DFT results

When the O5 Ta1 V1 (001) surface [P2<sub>1</sub>/m] (12.4 Å thin film) is calculated with PBEsol+U, the specific surface energy is 0.77 J m-2.
We ran LDA on the Mo1 N2 Ti1 (10-10) surface [P-3m1] (12.2 Å thin film) and found that its mean nearest-neighbour (NN) spacing is 2.071 angstrom, its height difference between the highest and lowest nuclei in the film is 10.94 angstrom and its shortest nearest-neighbor distance is 1.963 angstrom.
When the orthorhombic TiNiSi (100) surface (9.2 Å thin film) is calculated with LDA, the work function is 4.70 eV.
When an In substitutional on Si (In<sub>Si</sub>) (site 2 of 2) in La1 Nb1 O8 Si2 [I-4m2] (on 1 of 8 sublattice sites) is calculated with PBEsol (remark: doubtful: two programs disagree under PBEsol), the total spin magnetic moment of the cell is 0.323 Bohr magnetons.
When a neutral Ge-on-Mg antisite (Ge<sub>Mg</sub>) in Ge1 Mg1 N2 [R3m] (28 atoms per supercell, pure elements as reference) is calculated with PBE (remark: doubtful: it includes the strain energy of another functional's geometry), the formation energy is 2.23 eV.
We ran r2SCAN+D3(BJ) on P substituting for S in 1T-TaS2 [P-3m1] (1 in 18) and found that its length of lattice vector a is 3.371 angstrom, its unit-cell parameter c is 5.895 angstrom, its average bond length at the dopant site (3 nearest neighbors) is 2.443 angstrom and its change in cell volume per atom is -0.058 %.
When a free-standing 2D crystal of Nb1 S4 W1 is calculated with PBEsol, the work function is 5.91 eV.
When the (001) surface of NaPF6 [Fm-3m] (11.7 Å film) is calculated with PBEsol, the specific surface energy is 0.10 J m-2.
We ran PBE on the Cr1 Ge2 Mn1 (110) surface [Fm-3m] (4.1 Å thin film) and found that its net magnetization is 1.28 Bohr magnetons per atom.
We ran rVV10 on O substituting for F in K2PtF6 [P-3m1] (16.7% O) and found that its total spin magnetic moment of the cell is 1 Bohr magnetons and its maximum spin magnetic moment on a single atom is 0.517 Bohr magnetons.
We ran rev-vdW-DF2 on a sheet of PdAs2 [I4/mmm] (2 layers) (remark: doubtful) and found that its DOS near E<sub>F</sub> (about ±0.2 eV) is 0.403 states/eV per atom.
We ran PBE on a Ga substitutional on Sn (Ga<sub>Sn</sub>) (4-fold site) in C3 Sn5 [P-43m] (on 1 of 20 sublattice sites) and found that its length of lattice vector a is 5.483 angstrom, its average bond length at the dopant site (4 nearest neighbors) is 2.498 angstrom and its change in cell volume per atom is -1.533 %.
We ran PW91 on Cd1 Mg3 O4 [P-43m] and found that its calculated band gap E<sub>g</sub> is 2.14 eV.
When the monoclinic ZrO<sub>2</sub> (010) surface [P2<sub>1</sub>/c] (10.4 Å thin film) is calculated with HSE06@PBE, the IP is 4.77 eV.
When a Zn substitutional on Co (Zn<sub>Co</sub>) in fluorite-type CoSi<sub>2</sub> [Fm-3m] (on 1 of 8 sublattice sites) is calculated with PBEsol, the DOS near E<sub>F</sub> (about ±0.4 eV) is 0.261 states/eV per atom.
We ran r2SCAN on Cl2 Cs1 I1 Sn1 [P4/mmm] and found that its D<sub>calc</sub> is 3.800 g/cm³, its mean nearest-neighbour (NN) spacing is 3.098 angstrom, its length of lattice vector a is 5.597 angstrom, its unit-cell parameter c is 6.269 angstrom, its mean separation ⟨d⟩ between iodine and its 2 closest neighbors is 3.134 angstrom and its mean separation ⟨d⟩ between chlorine and its 2 closest neighbors is 2.799 angstrom.